[r2SCAN+rVV10] barium-doped HfO2, antipolar orthorhombic phase (Pbca), 3.12% of cation sites doped, 1.56% of oxygen sites vacant as compensation, clamped to the polar phase's (001) plane at +3% biaxial strain, in its own lowest orientation, one quasi-random Hf31BaO63 cell: CN_eff(Ba) = 7.4, average bond length of Ba = 2.656 Å, CN_eff(Hf) = 6.6, average bond length of Hf = 2.147 Å, CN_eff(O) = 3.3, average bond length of O = 2.145 Å
[r2SCAN+rVV10] ZrO2 (polar orthorhombic Pca2₁) doped with Ba on 3.12% of the cation sublattice and charge-balanced by vacancies on 1.56% of O sites, clamped to the polar phase's (111) plane at -1% biaxial strain, in its own lowest orientation, one quasi-random Zr31BaO63 cell: CN_eff(Ba) = 6.9, average bond length of Ba = 2.593 Å, CN_eff(Zr) = 6.6, average bond length of Zr = 2.137 Å, CN_eff(O) = 3.3, average bond length of O = 2.137 Å
[r2SCAN+rVV10] Hf0.5Zr0.5O2 in the tetragonal P42/nmc structure with Ba replacing 3.12% of the cations, charge-balanced by vacancies on 1.56% of the O sites, clamped to the polar phase's (111) plane at -2% biaxial strain, in its own lowest orientation, one quasi-random Zr16Hf15BaO63 cell (remark: the tetragonal cell is distorted, and is tetragonal only on average): CN_eff(Ba) = 8.1, average bond length of Ba = 2.616 Å, CN_eff(Hf) = 6.6, average bond length of Hf = 2.128 Å, CN_eff(Zr) = 6.5, average bond length of Zr = 2.136 Å